Calculated properties

[OFR2] hexagonal HfZrAsP (P63mc, no. 186), Nb_Zr, 1 out of 8: density of states within about 0.4 eV of the Fermi level = 0.287 states/eV per atom
[LDA] cubic Hf6Zr2N (Fm-3m, no. 225), Va_Hf×, 36-atom host supercell: density of states within about 0.4 eV of the Fermi level = 1.077 states/eV per atom
[optB88-vdW] tetragonal Hf4TiC5 (I4/m, no. 87): density of states within about 0.4 eV of the Fermi level = 0.138 states/eV per atom
[r2SCAN] trigonal NbSn3S7Se (P3m1, no. 156): density of states within about 0.4 eV of the Fermi level = 0.185 states/eV per atom
[PBEsol] monoclinic Sn3Ge5Si4 (Pm, no. 6), B_Si (next to 3 Ge and 1 Si), x_B = 12.5%: density of states within about 0.4 eV of the Fermi level = 0.133 states/eV per atom
[HSE06] trigonal Ni2AuCuSn4 (P-3m1, no. 164), Bi_Sn (next to 3 Cu and 3 Ni), 1 out of 16: density of states within about 0.4 eV of the Fermi level = 0.320 states/eV per atom
[r2SCAN] rhombohedral Pd3AgSe6 (R3, no. 146), Se_Pd× (site 2 of 3), 40-atom host supercell: density of states within about 0.4 eV of the Fermi level = 0.460 states/eV per atom
[HSE06] hexagonal Sc4As3Te (P63/mmc, no. 194), P_As (site 1 of 2), 1 out of 18: density of states within about 0.4 eV of the Fermi level = 0.239 states/eV per atom
[AM05] tetragonal MoPd6Zn (P4/mmm, no. 123), B_i×, 32-atom host supercell: density of states within about 0.4 eV of the Fermi level = 0.583 states/eV per atom
[PBEsol] tetragonal Mg3Sc4Hf (P4/mmm, no. 123), Sc_Mg× (site 1 of 2), 32-atom host supercell: density of states within about 0.4 eV of the Fermi level = 1.193 states/eV per atom
[SCAN+rVV10] cubic Cr3Ge (Pm-3n, no. 223), Si_Ge, 1 out of 8: density of states within about 0.4 eV of the Fermi level = 0.714 states/eV per atom
[r2SCAN] MgZrRhZn (F-43m): density of states within about 0.4 eV of the Fermi level = 0.606 states/eV per atom
[r2SCAN] rhombohedral Sc2SbTe (R-3m, no. 166), Va_Sc×, 28-atom host supercell: density of states within about 0.4 eV of the Fermi level = 0.412 states/eV per atom
[r2SCAN+SOC] rhombohedral Rh3Bi2S2 (R-3m, no. 166), Va_Bi× (6-fold site), 28-atom host supercell: density of states within about 0.4 eV of the Fermi level = 0.582 states/eV per atom
[PBEsol] MgRh4In3 (I4/mmm), Tl substituting for In (site 1 of 2), 16.7% Tl: density of states within about 0.4 eV of the Fermi level = 0.277 states/eV per atom
[r2SCAN] tetragonal MgLa2Pt3Sn4 (P-4m2, no. 115), Va_Pt× (4-fold site), 30-atom host supercell: density of states within about 0.4 eV of the Fermi level = 0.381 states/eV per atom
[SOGGA] monoclinic NbWV2O8 (Cm, no. 8), Cl_O (site 4 of 8), 1 out of 24: density of states within about 0.4 eV of the Fermi level = 0.400 states/eV per atom, spin polarisation near the Fermi level = 63.62 %, net spin moment of the cell = 15.16 μB, largest spin moment on one atom = 2.132 μB
[PBEsol] tetragonal Fe13Ir3 (P4/mmm, no. 123), Va_Fe× (site 2 of 4), 32-atom host supercell: density of states within about 0.4 eV of the Fermi level = 0.911 states/eV per atom, spin polarisation near the Fermi level = 2.71 %, net spin moment of the cell = 67.57 μB, largest spin moment on one atom = 2.679 μB
[SCAN] NbW3S5Se3 (P3m1), neutral S vacancy (site 2 of 5), 36-atom cell: density of states within about 0.4 eV of the Fermi level = 0.221 states/eV per atom
[GAM] orthorhombic Zr3AlO (Cmcm, no. 63): density of states within about 0.4 eV of the Fermi level = 0.576 states/eV per atom
[BEEF-vdW] orthorhombic LaPd2ZnHg (F222, no. 22): density of states within about 0.4 eV of the Fermi level = 0.552 states/eV per atom, energy of mixing from LaPd2Zn2 and LaPd2Hg2 in the I4/mmm structure = 19.06 meV/atom
[PBEsol] monoclinic Sc3Cu2Ga9 (C2/m, no. 12): density of states within about 0.4 eV of the Fermi level = 0.342 states/eV per atom
[mBEEF] tetragonal Ca2Pd4PAs3 (P-4m2, no. 115), B_i×, 40-atom host supercell: density of states within about 0.4 eV of the Fermi level = 0.363 states/eV per atom
[vdW-DF3-opt1] Hf5ZrFeSn2 (Amm2): density of states within about 0.4 eV of the Fermi level = 0.919 states/eV per atom